Simulation summary

PBEsol ΔSCF on r²SCAN geometries predicts that an oxygen divacancy in wurtzite BeO (charge -2, atom: Be with 2 O at 1.76 Å and 4 Be at 2.10 to 2.26 Å, 1.2 Å from the defect) (remark: such values missed their lab check, which had only other elements) has a Be 1s core-level binding energy shift from the defect-free crystal of -3.47 eV.
RPBE on r²SCAN geometries gives a Cd dopant on a Ti site in TiSi2 (space group Cmcm, orthorhombic) (chemical-potential range limited by precipitation of the pure elements or by vacancies forming spontaneously, without other compounds as competing phases) (remark: not checked against measurements) a dissolution energy of Cd from bulk Cd (Ti-rich) of 4.80 eV and a dissolution energy of Cd from bulk Cd (Si-rich) of 3.43 eV.
PBEsol (partly with r²SCAN force constants) + T-matrix gives a N dopant on an O site in MgO (q = -1) (remark: not checked against measurements; the defect's scattering is probably a little low; a charged defect's resonance can depend on the cell's size) a lowest phonon scattering resonance frequency (sharp or broad) from phase-shift analysis of 9.5 THz.
r²SCAN-D4//ωB97X-D3(BJ) predicts that the gas-phase oxidative addition Ir(EtCp)(CO) + CH3OH → IrH(CH3O)(EtCp)(CO) (remark: the same calculation in ωB97M-V missed its lab check on activation energies; strong spin-orbit coupling is left out) has a Δ‡H at 298 K (singlet PES, referenced to separated reactants) of -53.4 kJ mol⁻¹.
r²SCAN ΔSCF on r²SCAN+rVV10 geometries gives a surface Al atom (bonded to 5 O, and to F of the adsorbate; level with the adsorbate-free surface's top heavy atom) beside reacted HF (split into F (on Al) and H (on O)) on clean (1-102)-oriented α-Al2O3 surface (adsorbed at an areal density of 0.82/nm²) (remark: its lab check passed, but had no case like this; other products may be lower) an E_B(Al 2p3/2) − E_B(substrate Al 2p3/2) of 0.03 eV, an initial-state component of the Al 2p3/2 binding energy shift with respect to the substrate line of -0.38 eV and a relaxation contribution to the Al 2p3/2 chemical shift with respect to the substrate peak of 0.41 eV.
rev-vdW-DF2//r²SCAN+rVV10 gives the etch step H2O2(g) → H2O (near the surface, with no covalent bond to it) + O (on a further Ge and its neighbour Si), with the surface's Ge-Si parted (the first reaction of H2O2 near the Si-Si back bond of (*GeH)(*Si)2SiH) on Si0.5Ge0.5(100)-2×1 with one H saturating the dangling bond of each dimer atom (near the site: one Si that starts bonded to Si at 2.35, Ge at 2.38, Ge at 2.40 and Ge at 2.41 Å, 1.22 nm² cell) (remark: r2SCAN+rVV10 missed its lab check on barriers; a structure isn't fully relaxed; another bond may react more easily; one random arrangement of the alloy) a barrier height ΔE‡ above the adsorbed pre-reaction complex of 0.43 eV, a barrier height relative to the separated reactants of 0.14 eV, a back-reaction barrier of 2.50 eV and an overall reaction barrier, taken as the greatest climb from any state to one after it of 0.43 eV.
DD-PBE0 on HSE06 geometries gives Mg on Si's site next to Sc on Si's site in 4H-SiC (space group P63mc) (4H polytype, charge +1, spin 2, on the hexagonal site of Si and the quasi-cubic site of Si, about Cs symmetry, nucleus: Mg with 4 C at 2.09 to 2.15 Å, part of the defect, 5.08 Å from the atom with the most spin) (remark: the ground state is unsure; the isotropic part lacks core polarization) an A_iso(²⁵Mg) of 5.80 MHz and a ²⁵Mg axial hyperfine parameter b (A∥ = a + 2b) of 0.26 MHz.
ωB97M-V/SMD//B3LYP-D4 gives the aqueous cleavage of the Si-Si bond of Si(OH)2-Si on an edge of a ten-atom cage cut from silicon and capped with H, as on a (100) face (a cluster model of silicon) by OH⁻ with N(CH3)4⁺ (3 further explicit waters, etchant at 1 mol/L, its parts already together, associative path) (remark: this method missed its lab check) a maximum Gibbs energy rise from the reactants or any minimum to a later transition state at 25 °C of 56.3 kJ mol⁻¹ and a log10 of the Eyring rate constant per bond (s⁻¹) at 25 °C and 1 M preassociated etchant of 2.9.
r²SCAN on r²SCAN+rVV10 geometries predicts that the reaction B-C + HBr → B-Br + H-C of one molecule with one B-C bond in a-SiBCN containing 8 at.% H (Si28B24N54C8H10 cell) (single typical site: bond length 1.65 Å, B under attack with 2 N and 1 C neighbors, departing C with 3 B and 1 Si neighbors at 103°, 113° and 117° to the bond) (remark: the same calculation in r2SCAN+rVV10 missed its lab check on reaction energies; the glass is a bond-switching model; this glass's gap and easiest reactions may be those of defects; the molecule splits at another bond first) has an overall reaction energy from the free gas molecule and guest-free glass to the product (negative if downhill) of -0.50 eV.
r²SCAN+rVV10//rev-vdW-DF2 predicts that SiH3 adsorbate on RhSi(011) in the MnP structure type (axis setting b < a < c), Si-terminated and precovered with 12.6 Si atoms per nm² (cell cross-section 1.58 nm^2) (remark: the same calculation in rev-vdW-DF2 missed its lab check on clean surfaces; the search may have missed a lower arrangement of the layer) has a formation energy relative to SiH4(g) and H2(g) of -0.74 eV.
ωB97M-V//ωB97X-D3(BJ) gives the gas-phase oxygen transfer Rh(MeCp) + N2O → RhO(MeCp) + N2 a κ_Eckart at 100 °C for the highest TS on the triplet path of 1, a κ_Eckart at 200 °C for the highest TS on the triplet path of 1, a κ_Eckart at 300 °C for the highest TS on the triplet path of 1 and a κ_Eckart at 400 °C for the highest TS on the triplet path of 1.
r²SCAN+rVV10 gives the band of the skeletal bend at CH bonded to two C and two W (mixed with the skeletal bend at C bonded to two C, N and two W; one mode per cell) at the reacting site after the step aniline → NHPh* + H* (aniline dissociates at a bond to H) on bare W(110) (1.1 nm² cell) (remark: such values missed their lab check in r2SCAN+rVV10; the product may have lower forms) an ω_harm of 559 cm^-1 and a ν̃_harm with H replaced by ²H of 537 cm^-1.
r²SCAN+rVV10 predicts that a 5-atom Ni cluster on CH3-terminated Si(111), with one CH3 per top-layer Si atom (remark: this method missed its lab check; reactions weren't searched for, so a lower one may exist) has a ΔE (surface-bond-breaking vs lowest-energy intact configuration) of 0.21 eV.
transition-state theory on r²SCAN+rVV10 gives one O atom on free-standing monolayer 1H-WSe2 with one Se vacancy in the upper face (remark: not checked against measurements; a lower site may be missing; the highest hop lies on one face, not in the crossing; rough, by a factor of ten or more; no tunnelling) a log10 k_pen (s⁻¹), from where it lands from above, 25 °C of -96.3, a log10 of the prefactor for crossing the barrier through the sheet in s⁻¹ (from where it lands from above, 25 °C) of 14.0, a log10 k_pen (s⁻¹), from where it lands from above, 400 °C of -34.9 and a log10 of the prefactor for crossing the barrier through the sheet in s⁻¹ (from where it lands from above, 400 °C) of 13.9.
r²SCAN+rVV10 gives Pca2₁ HfO2 with 6.25% La on cation sites and 3.12% H on anion sites (fully relaxed, one Hf30La2O62H2 special quasirandom structure (SQS), single-domain, x_1 along the long axis and x_3 along P, with P referenced to fluorite) (remark: not checked against measurements) a C11 of 373 GPa, a C22 of 385 GPa, a C33 of 377 GPa, a C23 of 130 GPa, a C13 of 111 GPa and a C12 of 147 GPa.
r²SCAN on HSE06 geometries gives a Ge dopant on an Al site next to a Hf dopant on an Al site in AlN (charge state -1, total spin 1/2, point group approx. Cs) a N↑ − N↓ summed over all Al atoms of 0.17 electrons, a N↑ − N↓ summed over all Ge atoms of 0.17 electrons, a N↑ − N↓ summed over all Hf atoms of 0.37 electrons and a N↑ − N↓ summed over all N atoms of 0.30 electrons.
BEEF-vdW on rev-vdW-DF2 geometries predicts that an ordered monolayer of the thiol C10H5F17S (R-SH → RS* + ½ H2, R = 1H,1H,2H,2H-perfluorodecyl) on clean ZrN(100) surface (coverage 2.73 molecules nm⁻², 2 per surface cell) (remark: this kind of calculation missed its lab check; such changes were mostly too negative) has a WF shift vs. uncoated substrate of 1.08 eV.
r2SCAN predicts that substitution of Si by Mg at the coincidence interface formed by the Si-terminated (111) surface of CoSi2 and the (0001) surface of β-Si3N4 (1 solute per 0.49 nm², 4:1 surface unit cell match, twist angle 0°, Si3N4 strain -1.2% and -1.2%) (remark: not checked against measurements; an idealized interface, with no sites tried inside the Si3N4; depends on the coverage, as the cell is narrow; the fracture surfaces are metastable) has a free-surface segregation energy from a substitutional site in bulk CoSi2 (negative if bound), solute on the CoSi2 fracture surface of -0.96 eV.
LDA on PBEsol geometries predicts that randomly placed S atoms on Ru sites in Ru (space group P63/mmc) (3.1 per 100 lattice sites) has an electronic density of states at the Fermi energy, N(E_F) of 0.82 states/(eV atom).
ωB97M-V//ωB97X-D3(BJ) gives the product complex for the gas-phase ligand-exchange reaction IrF6 + In(CH3)3 → Ir(CH3)F5 + In(CH3)2F (spin-3/2 state) (remark: not checked against measurements; strong spin-orbit coupling is left out) an enthalpy change from the free reactants at 298 K of -349.9 kJ mol⁻¹.
RPA@PBEsol//r²SCAN+rVV10 predicts that the reaction H2O(g) → O(surface) + H2(g) on H-passivated Ge(100)-(2×1), one H per dimer atom, with 12.5 O per nm² adsorbed (1.28 nm^2 surface supercell) (remark: r2SCAN+rVV10 missed its lab check on metals; a rebuilt layer, which a real surface needn't reach) has a coverage-averaged reaction energy, 0 → this coverage of -0.23 eV.
LDA + Kubo-Greenwood on PBEsol geometries predicts that randomly placed Cl atoms on Ir sites in Ir (space group Fm-3m) (2.9 per 100 lattice sites, atoms at rest, averaged over directions) has a ρ_0 of 14.6 micro-ohm cm and a ratio of residual resistivity ρ_0 to defect content of 5.1 μΩ cm per % of sites.
r²SCAN+rVV10 predicts that the reaction Al(NMe2)* + 2 F* → Al vacancy + AlF2(NMe2)(g) at a top Al atom (originally bonded to 6 F) on 6-coordinate surface site on α-AlF3(01-12) (1.92 nm^2 surface supercell) (remark: not checked against measurements) has an energy cost of releasing the etch product from the surface into the gas phase of 5.54 eV.
rev-vdW-DF2//r²SCAN+rVV10 predicts that HCOOH on GaN(0001), top Ga atoms three-quarters OH-terminated and one-quarter H2O-terminated (non-dissociative adsorption, θ = 0.95 nm⁻²) (remark: not checked against measurements; the slab has an unscreened polarization field; the surface is metastable, as it has a lower form) has an energy of adsorption, negative when adsorption is favorable of -0.74 eV.